Calculated properties

PBEsol ΔSCF on r2SCAN+rVV10 geometries run on clean Rh(111), surface Rh atom (bonded to 9 Rh, and to Si of the adsorbate; 0.1 Å above the adsorbate-free surface's top heavy atom) beside the adsorbed product of the step SiMe3(NMe2) → SiMe3* + NMe2*, coverage 1.01 × 10¹⁴ cm⁻² (remark: its lab check passed, but had no case like this; the product may have lower forms) finished: Rh 3d5/2 binding energy (referenced to the Fermi level, calibrated to one measured line) = 306.95 eV, ΔEB(Rh 3d5/2) relative to the substrate line = -0.27 eV
RPBE//rev-vdW-DF2 run on CHCHCCHCO(ads) → CHCHCCH(ads) + CO(ads) on Ir(100) finished: activation energy from the adsorbed reactant = 0.33 eV
RPBE on rescaled r2SCAN geometries run on tantalum monocarbide [Fm3̄m, No. 225], freestanding 0.64 nm thick membrane with (111) surface orientation, made, thickness 5 atomic layers, two Ta-terminated surfaces, T = 300 K, I ∥ [101̄] (remark: not checked against measurements) finished: ballistic conductance per unit width = 6.72 G₀/nm, Sharvin conductance per unit area = 0.802 ×10¹⁵ S/m², (G_bal/A)/(G_bal/A)_bulk = 0.758, conductivity relative to bulk at the same constant relaxation time = 0.357
HSE06 run on sapphire (aluminum oxide), Zn–F defect pair (Zn_Al–F_O), charge -1, spin 1/2, about C1 symmetry, nucleus: Al with 5 O at 1.81 to 2.02 Å and 1 F at 2.10 Å, 2.84 Å from the atom with the most spin (remark: this charge is never the stable one) finished: ²⁷Al CQ = -5.99 MHz, electric field gradient asymmetry parameter = 0.66, integrated spin magnetization in the atom's Voronoi volume = 0.034 electrons, s contribution to the site's PAW-sphere spin magnetisation = 0.006 electrons, p-orbital spin population in the atom's PAW sphere = 0.006 electrons, d-orbital spin population in the atom's PAW sphere = 0.003 electrons
rev-vdW-DF2 run on the reaction Si2H6* → SiH3SiH2* + H* on Si-terminated NiSi2(111) precovered with 1.7 PF3 per nm², 1.15 nm² cell (remark: not checked against measurements; an adsorbed state may be short-lived) finished: ΔE of reaction with adsorbates at infinite separation = -0.85 eV
HSE06 run on MgZn₃Se₄ [P4̄3m, No. 215], substitutional C on the Se site (C_Se), alloy with an ordered atomic arrangement (remark: a charge may not be stable; a further charge may be stable) finished: highest stable charge state = 3 e
PBE0-D3(BJ)//ωB97X-D3(BJ) run on SiH₂I₂ + SiHCl → SiH₂ClSiHI₂ (insertion, gas phase) finished: molar reaction enthalpy ΔrH at T = 298 K = -211.7 kJ/mol
optB88-vdW//rev-vdW-DF2 run on Co(CO)3(NO) adsorbed on Al/Co-terminated CoAl(110) precovered with 17.6 Co per nm², 0.91 nm² cell (remark: the same calculation in rev-vdW-DF2 missed its lab check on clean surfaces; it may split as it lands) finished: chemisorption or physisorption energy (negative if bound) = -3.82 eV
HSE06 at r2SCAN's lattice run on wurtzite AlN [P63mc], Sc on Al's site next to Si on Al's site, charge -1, C1 symmetry finished: average Si–N bond length over 3 bonds to the defect Si = 1.801 Å
r²SCAN run on amorphous InGaZnO4, In atom (neighbours O at 2.07, 2.16, 2.18 and 2.31 Å; nearest metal Ga at 2.85 Å; 5.14 Å from the defect) with the most spin in its sphere at an O vacancy holding one H (charge 0; as H on metal; the missing O was bonded to 1 In, 1 Ga and 2 Zn; nearest metals Zn at 2.0 Å, Zn at 2.0 Å, Ga at 2.5 Å, In at 2.6 Å and Ga at 3.3 Å) (remark: not checked against measurements; a learned potential made the glass; this method's Ga and In couplings were 30 to 70% too small in two measured radicals; the isotropic part lacks core polarization; this form is never the stable one in HSE06) finished: A_iso(¹¹⁵In) = 3184 MHz, smallest-magnitude principal value of the ¹¹⁵In hyperfine tensor = 3104 MHz, principal value of A(¹¹⁵In) with the second-largest magnitude = 3107 MHz, ¹¹⁵In HFCC (largest-magnitude principal component) = 3343 MHz
ωB97X-V run on transition state for gas-phase ligand exchange between MoI₄ and SiH₂Cl₂ to give MoHI₃ and SiHCl₂I, S = 1 pathway finished: imaginary frequency magnitude = 103 cm⁻¹, Mo–Cl distance for the extra bond between the two reactants = 2.78 Å, Mayer bond index of the additional Mo–Cl bond joining the two reactants = 0.31, Mo–Si distance for the extra bond between the two reactants = 2.86 Å, Mayer bond index of the additional Mo–Si bond joining the two reactants = 0.29, Hirshfeld charge of the first reactant fragment = -0.06 e
r2SCAN+rVV10 run on wurtzite-type AlN(0001) capacitor with Ti-terminated TiN(111) electrodes at zero bias, 8 cation planes thick, rock-salt TiN strained to fit the film, abrupt single-domain model, with 1 N added for each outermost cation at its top interface, polarized toward the top interface (remark: the same calculation in HSE06 missed its lab check) finished: electron barrier Φe at the interface with negative bound polarization charge = 2.19 eV, n-type Schottky barrier with polarisation pointing towards the interface = 3.10 eV, hole barrier Φh at the interface with negative bound polarization charge = 2.76 eV, depth of the valence-band maximum below the electrode Fermi level (P toward the interface) = 1.85 eV
HSE06 (relaxed in HSE06) run on substitutional fluorine impurity (F_O) in amorphous In-Ga-Zn-O of composition In:Ga:Zn = 5:1:3, O site with bonds of 1.92 Å to Ga, 2.14 Å to Zn, and 2.26 and 2.28 Å to In before substitution (remark: a learned potential made the glass; not checked against measurements; one site in one model) finished: Fermi level, counted upwards from the conduction band minimum, at which the ion takes two electrons and parts into a neutral O vacancy and a distant ion (charge +1) = 0.90 eV
PBE0-D3(BJ)/SMD//B3LYP-D4 run on aqueous hydrolysis of the germanium model compound GeH₂(GeH₃)-GeH₃ at the Ge-Ge bond, in neat water with 2 additional explicit waters, direct route without adduct formation (remark: this method missed its lab check; ωB97M-V's barriers for Ge and SiGe are far above those from measured etch rates) finished: largest free energy barrier at 25 °C measured from the reactants or any preceding minimum = 174.6 kJ/mol, common logarithm of the transition-state theory (TST) rate per bond per second in pure water at 25 °C = -17.8
transition-state theory on PBEsol with r2SCAN+rVV10's prefactor run on Ti adatom on Al(110) (remark: the same calculation in r2SCAN+rVV10 missed its lab check on barriers; the adatom is metastable, as it's lower once it enters or rearranges the surface; the prefactor is assumed, and may be tenfold off; only a scale, as the barrier is under 3 kT) finished: exchange rate per path with a surface atom at 25 °C = 4.2e+11 s⁻¹, exchange rate per path with a surface atom at 100 °C = 7.3e+11 s⁻¹, exchange rate per path with a surface atom at 250 °C = 1.4e+12 s⁻¹, exchange rate per path with a surface atom at 400 °C = 2e+12 s⁻¹
LC-ωPBE-D3(BJ)/SMD//B3LYP-D4 run on HF-induced splitting of WO₂(OH)-OWO₂OH (WO₃ model cluster) at its W–O bond under aqueous conditions, plus 6 explicit H2O, etchant conc. 1 M, route beginning with attachment of the incoming group to the metal (remark: this method missed its lab check; includes the metal's uptake of water; the metal may hold too few waters; forms with a further bridge, which can be much lower, were left out) finished: Gibbs free energy of association of the separated reactants into the reactant complex at 25 °C = -60.3 kJ/mol, ΔG‡(TS1) vs. separated reactants (W–F formation + H transfer, 25 °C) = -34.4 kJ/mol, ΔG for forming the first intermediate, with the bond unbroken and a new non-water ligand on the metal, from the separate reactants at 25 °C = -88.5 kJ/mol, ΔG‡(TS2, H transfer) measured from the separated reactants at 25 °C = -49.9 kJ/mol, free energy of intermediate 2, with the bond unbroken and a new non-aqua ligand on the metal centre, relative to the isolated reactants at 25 °C = -65.1 kJ/mol, Gibbs free energy change from the isolated reactants to transition state 3 (tungsten–oxygen bond scission) at 25 °C = -26.8 kJ/mol
r2SCAN+rVV10 run on α-cristobalite SiO₂(101) surface with 4.9 single silanol groups per nm², band of the Si-O stretch of OH bonded to Si (mixed with the bend of OH bonded to Si; motion of the slab's own bonds; the higher in wavenumber of 2 such; one mode per cell) at the reacting site before the step O-SiMe3* + SiH(NMe2)3 → O-SiH(NMe2)2* + SiMe3(NMe2) (earlier: SiMe3(NMe2) binds at O-H and loses NMe2 as HNMe2), 1.6 nm² surface cell (remark: not checked against measurements) finished: infrared intensity per cell for polarization perpendicular to the surface = 2.4 km/mol
HSE06 run on zinc-blende ZnSe [F4̄3m, No. 216], substitutional Ge on the Zn site (Ge_Zn), lowest-energy configuration for each charge state (remark: not checked against measurements) finished: thermodynamic transition level ε(+2/+1) relative to the valence band maximum at a hydrostatic volumetric strain of -1.5% = 1.113 eV, thermodynamic transition level ε(+2/+1) relative to the valence band maximum at a hydrostatic volumetric strain of +1.5% = 1.116 eV, (+2/+1) charge transition level above the VBM at -2% biaxial strain in the (001) plane = 1.052 eV, (+2/+1) charge transition level above the VBM at +2% biaxial strain in the (001) plane = 1.018 eV, CTL (+2/+1) referenced to the valence band edge at -1% strain, uniaxial loading along [110] = 1.067 eV, CTL (+2/+1) referenced to the valence band edge at +1% strain, uniaxial loading along [110] = 1.087 eV
LC-ωPBE-D3(BJ)/SMD//B3LYP-D4 run on the aqueous oxidation of the Ge-Ge bond of GeH(OH)2-GeH3 (a cluster model of germanium) by H2O2 with HF, 3 further explicit waters, etchant at 1 mol/L, its parts already together, multistep oxidation (remark: this method missed its lab check) finished: Gibbs energy ΔG of the post-reactive complex relative to the reactants at infinite separation (25 °C) = -363.8 kJ/mol
r2SCAN+rVV10 run on short-circuited CoAl(110)/ZrO₂(001)/CoAl(110) capacitor with a ferroelectric Pca2_1 film, 8 cation planes thick, CsCl-type CoAl strained to fit the film, abrupt single-domain model, polarization counted from cubic fluorite, polarized from bottom to top, with one O moved from the film's outermost layer into the electrode at the bottom interface, one per 80 Å², neutral cell (remark: not checked against measurements; the electrode is strained by up to 6.5%) finished: distance from the vacancy to the nearest Zr atom after relaxation = 1.97 Å, distance from the vacancy to the nearest O atom after relaxation = 2.30 Å, distance from the vacancy to the nearest Co atom after relaxation = 1.72 Å, distance from the vacancy to the nearest Al atom after relaxation = 1.98 Å, distance from the moved O to the nearest O (after relaxation) = 2.55 Å, shortest O–Co separation of the relocated O after relaxation = 1.94 Å
RPBE//rev-vdW-DF2 run on the reaction 2 Ni(CH2CHCH2)Cp(g) + 7 Al(CH3)3(g) + 17/2 H2(g) → Ni2Al3(s) + 2 Al(CH2CHCH2)(CH3)2(g) + 2 AlCp(g) + 17 CH4(g) (remark: this method missed its lab check, putting depositions too far uphill) finished: electronic reaction energy ΔEr = -14.46 eV, Gibbs reaction energy at 200 °C, all gases at 1 bar each = -13.56 eV, Gibbs reaction energy at 300 °C, all gases at 1 bar each = -13.66 eV, Gibbs reaction energy at 400 °C, all gases at 1 bar each = -13.71 eV
r²SCAN run on amorphous In-Ga oxide (In:Ga = 3:1), O atom (bonded to 4 In; 2.77 Å from the defect) at an O vacancy (charge 0; the missing O was bonded to 4 In; nearest metals In at 1.8 Å, In at 2.0 Å, In at 2.4 Å, In at 2.6 Å and In at 3.3 Å) (remark: such values missed their lab check; a learned potential made the glass; it may ionize in a larger cell) finished: ¹⁷O QCC (C_Q) = 3.17 MHz, quadrupolar asymmetry parameter ηQ = 0.78
r²SCAN run on amorphous InZnO_x (In/Zn = 2/1), O atom (bonded to 3 In; 2.80 Å from the defect) at interstitial H (charge -1; as H on metal; nearest metals In at 1.9 Å, In at 2.0 Å, Zn at 2.5 Å, Zn at 2.8 Å and In at 3.0 Å) (remark: not checked against measurements; a learned potential made the glass; usually not the lowest form at this charge; without the cell's charged background, about 0.2 eV higher per unit of positive charge; with the core hole its sign may differ) finished: O 1s XPS binding energy shift (initial-state approximation) referenced to the mean of all O sites in the defect-free film = -0.63 eV, initial-state O 1s core-level shift (CLS) from the same atom's binding energy in the pristine structure = -0.10 eV
TASK run on an O vacancy near the interface of SiO2 on relaxed Si0.25Ge0.75(001), 0.4 Å into the Si0.25Ge0.75 from interface 2, at a site bonded to 2 Si (remark: one site in one model; shallow levels aren't counted) finished: sole stable charge state within the Si₀.₂₅Ge₀.₇₅ band gap = 0.00 e
HSE06 run on monoclinic zirconium dioxide [P2₁/c, No. 14], C–C defect pair (C_O–C_O), charge +1, spin 1/2, on the O site with 3 Zr at a mean 2.09 Å and the O site with 3 Zr at a mean 2.09 Å, about C1 symmetry, nucleus: C with 1 C at 1.29 Å and 3 Zr at 2.33 to 2.67 Å, part of the defect and with the most spin finished: ¹³C hyperfine A-tensor eigenvalue closest to zero = -19.2 MHz, ¹³C hyperfine tensor eigenvalue with the second-largest absolute value = -22.5 MHz, ¹³C hyperfine principal value Azz (largest in magnitude) = 37.3 MHz, core contribution to A_iso(¹³C) = -19.1 MHz
PBEsol run on Li-doped wurtzite Zn₀.₆₇Mg₀.₃₃O with 4.17% cation substitution and compensating O vacancies on 2.08% of O sites, 0 GPa, one Zn₃₀Mg₁₆Li₂O₄₇ quasirandom supercell, spatially uniform +P to −P switching through P6_3/mmc (remark: not checked against measurements) finished: polarization reversal barrier = 45.7 meV per formula unit, energy of the polarization-reversed state with respect to the starting state, for a fixed dopant arrangement = 4.8 meV per formula unit, Ps along c (ΔP/2) = 78.5 μC/cm2
HSE06+D3(BJ) run on O vacancy near the interface of an amorphous HfO₂ layer on a MoS₂ monolayer, at a depth of 5.0 Å in amorphous HfO₂ from interface 2, 3-fold coordinated by Hf (remark: one site in one model) finished: integrated spin density in charge state 0 = 0.00 μ_B, nearest Hf–Hf spacing across the vacancy for q = 0 = 3.44 Å
r2SCAN+rVV10//rev-vdW-DF2 run on COOH adsorbed on Mo(110) precovered with 1.7 (CH3)3CN per nm², 1.75 nm² cell (remark: the same calculation in rev-vdW-DF2 missed its lab check on clean surfaces; the clean surface's cell may differ in width) finished: adsorption energy penalty vs. the clean surface (positive = weaker binding) = -0.05 eV
rev-vdW-DF2 on r2SCAN+rVV10 geometries run on isolated Re atom on free-standing monolayer 1H-MoS₂ with one ring bounded by three vacant S columns (remark: not checked against measurements; a trap on the path costs more to leave; leaving the opening costs more) finished: penetration barrier through the sheet from the landing site = 0.92 eV
optB88-vdW//rev-vdW-DF2 run on H2O adsorbed on Si-terminated IrSi(011) (axes b < a < c) precovered with 5.1 OH per nm², supercell area of 1.57 nm² (remark: the same calculation in rev-vdW-DF2 missed its lab check on clean surfaces; it binds differently on the clean surface) finished: adsorption energy penalty vs. the clean surface (positive = weaker binding) = -0.06 eV
r²SCAN run on cubic BN (F-43m) containing 5.3×10²¹ cm⁻³ substitutional C on B sites (6.25% site fraction), neutral dopants in a periodic supercell, lattice constants fixed at the undoped r2SCAN values, 3m site symmetry, without SOC (remark: not checked against measurements; one dopant per cell can't show mixed charge states) finished: ratio of free-carrier concentration in the host bands to dopant concentration = 0.00
PBEsol ΔSCF on HSE06 geometries run on SiO₂/GaN (polar faces), Si atom (bonded to 4 O at 1.58 to 1.69 Å; 2.3 Å from the defect's centre; 2.4 Å into the amorphous SiO2 from the interface at the N face (000-1) of GaN) at interstitial H (charge +1; 3.4 Å into the amorphous SiO2 from the interface at the N face (000-1) of GaN) in a stack (remark: atoms' shifts narrowly missed their lab check; one small model of the interface; the frozen core made Si's shifts 12% too large in test molecules) finished: Si 2p BE shift (reference: mean peak position inside the amorphous SiO₂, defect absent) = 0.68 eV, Si 2p core-level shift in the initial-state approximation, relative to the average for atoms inside the amorphous SiO₂ in the absence of the defect = 0.99 eV, total minus initial-state Si 2p BE shift, both measured from the mean line inside the amorphous SiO₂ with the defect absent = -0.31 eV